{"formula": "rutile stannic oxide", "sg": "P4_2/mnm, No. 136", "case": "Sb incorporated on the Sn sublattice complexed with In incorporated on the Sn sublattice (Sb_Sn–In_Sn), most stable configuration of each charge state", "xc": "HSE", "remark": "not checked against measurements", "ΔV_rel (q = +1, EF = EV) [Å^3]": 2.3, "relaxation volume for q = +1, EF at the CBM [Å^3]": 11.1}
{"formula": "zincblende SiGe", "case": "vacant Si site complexed with B incorporated on the Si sublattice (Va_Si–B_Si), ordered compound, not a random alloy, M_tot(q = +1) = 0 μB, M_tot(q = 0) = 1 μB", "xc": "HISS", "remark": "the same atoms are lower as another defect; such values missed their lab check", "PL FWHM (0 K, electron capture, initial charge +1) [eV]": 0.06, "luminescence band width at 0 K for capture of a hole by the defect with charge 0 [eV]": 0.09}
{"formula": "amorphous indium-gallium oxide (1:5 In:Ga)", "case": "O atom (bonded to 3 Ga at 1.83 to 1.91 Å), defect-free quenched configuration #4", "xc": "r²SCAN", "remark": "such values missed their lab check; a learned potential made the glass", "C_Q (e²qQ/h) of ¹⁷O [MHz]": 5.06, "asymmetry ηQ of the quadrupole coupling tensor": 0.18}
{"formula": "fcc copper Σ9 (221)[1-10] symmetric tilt grain boundary", "case": "0 K tensile test along the boundary normal without Poisson contraction, 40-site bicrystal, smallest width 2.5 Å, boundary separation 12 Å, cutoff energy 450 eV, strain referenced to the pristine bicrystal length, tensile positive", "xc": "r²SCAN", "remark": "a rearranged structure's, as it has already given way in part", "normal stress at 12% strain [GPa]": 12.1, "normal stress at 15% strain [GPa]": 13.4, "normal stress at 15.75% strain [GPa]": 13.9, "normal stress at 16.5% strain [GPa]": 12.9}
{"formula": "a-InGaZnO (In:Ga:Zn = 1:4:1)", "case": "Ga atom (bonded to 4 O at 1.82 to 1.89 Å) (the lower in coupling of 2 such), defect-free quenched configuration #6", "xc": "r²SCAN", "remark": "such values missed their lab check; a learned potential made the glass", "⁷¹Ga NMR quadrupolar coupling parameter C_Q [MHz]": -21.5, "asymmetry ηQ of the quadrupole coupling tensor": 0.62}
{"formula": "the gas-phase protolysis SiBr3OH + H2O → SiBr2(OH)2 + HBr", "xc": "transition-state theory with Eckart tunneling on ωB97M-V//ωB97X-D3(BJ)", "remark": "this method missed its lab check on rates; part of the path wasn't followed, so the barrier may be higher", "log10 of the high-pressure-limit rate constant (cm³ molecule⁻¹ s⁻¹) at 100 °C": -22.3, "log10 of the high-pressure-limit rate constant (cm³ molecule⁻¹ s⁻¹) at 200 °C": -20.6, "log10 of the high-pressure-limit rate constant (cm³ molecule⁻¹ s⁻¹) at 300 °C": -19.5, "log10 of the high-pressure-limit rate constant (cm³ molecule⁻¹ s⁻¹) at 400 °C": -18.7}
{"formula": "amorphous TiSi2O6", "case": "one He atom, at one cell's bottleneck, in a ring of 1 Ti, 7 Si and 8 O atoms, centred 1.73 Å from the nearest atom of the undisturbed glass, closest contact He to O 2.40 Å", "xc": "r²SCAN on r²SCAN+rVV10 geometries", "remark": "not checked against measurements; a learned potential made the glass", "energy barrier for permeation from the gas phase to the highest saddle point on the most favourable path through the glass [eV]": 0.28, "migration barrier from the lowest-energy site to the highest saddle point on the most favorable path through the glass [eV]": 0.28}
{"formula": "HfZrO4", "sg": "Pc", "case": "Sc on Hf's site, net spin 1 μB at charge 0 and 0 μB at charge -1", "xc": "HSE06 + one-dimensional multiphonon theory", "remark": "the same atoms are lower as another defect; the host also self-traps holes; from an extrapolated curve; near or past the s-wave limit, so it only shows fast capture; such values missed their lab check badly, and real capture can be far faster", "direct multiphonon hole capture cross-section at 300 K, charge state -1 [cm²]": 1.7e-13, "direct multiphonon hole capture cross-section at 150 K, charge state -1 [cm²]": 3.1e-13, "direct multiphonon hole capture cross-section at 450 K, charge state -1 [cm²]": 1.2e-13, "nonradiative hole capture coefficient at 300 K, direct multiphonon emission, for a centre initially in charge state -1 [cm³/s]": 1.3e-06, "activation energy of the hole capture cross section near 300 K for charge state -1 [eV]": -0.02}
{"formula": "AlN(10-10), with one F on each top Al and one H on each top N", "case": "surface Al atom (bonded to 3 N, and to Cl of the adsorbate; 1.5 Å below the adsorbate-free surface's top heavy atom) beside reacted BCl3 (split into BCl2F (with F from the slab, with no bond to the surface) and Cl (on Al)), θ = 1.08 nm⁻²", "xc": "PBEsol ΔSCF on r²SCAN+rVV10 geometries", "remark": "its lab check passed, but had no case like this; its calibration, in a metal, may not carry over; other products may be lower", "Al 2p3/2 core ionization energy (relative to the vacuum level of the surface with no adsorbate, calibrated using one experimental peak) [eV]": 80.09}
{"formula": "amorphous Ga-Zn oxide (Ga:Zn = 1:5)", "case": "Zn atom (neighbours O at 1.93, 1.94, 2.09 and 2.19 Å; nearest metal Zn at 2.80 Å; 3.3 Å from the defect) at an O vacancy (charge +2; the missing O was bonded to 4 Zn; nearest metals Zn at 2.0 Å, Zn at 2.2 Å, Zn at 2.6 Å, Zn at 2.9 Å and Zn at 3.3 Å)", "xc": "HSE06 on r²SCAN geometries", "remark": "such values missed their lab check; a learned potential made the glass; the sign means little, as η is near 1", "nuclear quadrupole coupling constant C_Q of ⁶⁷Zn [MHz]": 32.3, "asymmetry ηQ of the quadrupole coupling tensor": 0.99}
{"formula": "AlSb (aluminum antimonide)", "case": "P incorporated on the Al sublattice (P_Al), defect charge +1, spin moment 1 μB, 1×10²⁰ defects per cm³, phonon-electron scattering not included", "xc": "PBEsol (partly with r²SCAN force constants) + T-matrix and Boltzmann transport", "remark": "the same calculation in r2SCAN missed its lab check on dopants that give free carriers; the defect's scattering is probably a little low; leaves out scattering by the defect's spin or reorientation; from a small supercell, whose images affect the defect strongly", "κph at 300 K for a 20 nm phonon-boundary scattering length [W m⁻¹ K⁻¹]": 3.94, "κph at 300 K for a 100 nm phonon-boundary scattering length [W m⁻¹ K⁻¹]": 8.04, "κph at 300 K for a 1000 nm phonon-boundary scattering length [W m⁻¹ K⁻¹]": 14.4}
{"formula": "aqueous Si-Si hydrolysis in SiGe modeled as the Si(OH)3-Si(SiH3)2GeH3 cluster", "case": "in neat water with 3 additional explicit waters, associative route", "xc": "r²SCAN-D4/SMD//B3LYP-D4", "remark": "this method missed its lab check", "G(product complex) − G(separated reactants) at 25 °C [kJ mol⁻¹]": -79.7}